the gas-phase reaction GaMe2(NiPr2) → GaHMe2 + iPrN=CMe2 by PBE0-D3(BJ) (remark: not checked against measurements) -> single-step barrier height in enthalpy at 298 K 131.0 kJ mol⁻¹, ΔS^‡ for one step at 298 K, 1 bar -11 J/(mol K)